Crystal	System	Functional	Remark	Result
H interstitial defect in the vicinity of the orthorhombic Hf<sub>0.5</sub>Zr<sub>0.5</sub>O<sub>2</sub>(100)/a-Al<sub>2</sub>O<sub>3</sub> interface	1.4 Å from interface 1 in a-Al<sub>2</sub>O<sub>3</sub>, bonded to 1 O for q = +1 and to 1 Hf + 1 Zr for q = -1	DFT-r2SCAN	one site in one model; the H stays a proton, with its electrons on the stack's own atoms; its depth differs with its charge; the same calculation in HSE06 missed its lab check	defect effective U parameter centered on charge state 0 -1.95 eV
near-interfacial aluminum vacancy in the Al<sub>2</sub>O<sub>3</sub>/Al<sub>0.25</sub>Ga<sub>0.75</sub>N(0001) system	interface 1: Ga-polar Al<sub>0.25</sub>Ga<sub>0.75</sub>N(0001) against Al<sub>2</sub>O<sub>3</sub>, site 0.8 Å into Al<sub>0.25</sub>Ga<sub>0.75</sub>N with 3 N and 1 O neighbours	HISS	one site in one model; includes a wider rearrangement of the stack; not converged with the cell's size; a broken-symmetry spin state; the same calculation in HSE06 missed its lab check	defect effective U parameter centered on charge state +1 0.64 eV; defect effective U parameter centered on charge state 0 -1.01 eV
O vacancy near the interface of SiO<sub>2</sub> on the ±c polar faces of 4H-SiC	C-face (000-1) 4H-SiC/a-SiO<sub>2</sub> interface 2, site 1.7 Å into the SiO<sub>2</sub>, bonded to 2 Si	DFT-r2SCAN	one site in one model; involves a charge that breaks a bond of the interface's own; the same calculation in HSE06 missed its lab check	defect effective U parameter centered on charge state 0 1.60 eV; defect effective U parameter centered on charge state -1 1.06 eV
interstitial H near the Si<sub>3</sub>N<sub>4</sub>/Al<sub>0.25</sub>Ga<sub>0.75</sub>N interfaces on both polar faces	in a-Si<sub>3</sub>N<sub>4</sub>, 0.1 Å from the Si<sub>3</sub>N<sub>4</sub>/Al<sub>0.25</sub>Ga<sub>0.75</sub>N(000-1) interface (N face, interface 2), bound to 1 N for q = +1 and 1 Si for q = -1	TASK	one site in one model; includes a wider rearrangement of the stack; the H stays a proton, with its electrons on the stack's own atoms; its depth differs with its charge; the same calculation in HSE06 missed its lab check	defect effective U parameter centered on charge state 0 -3.97 eV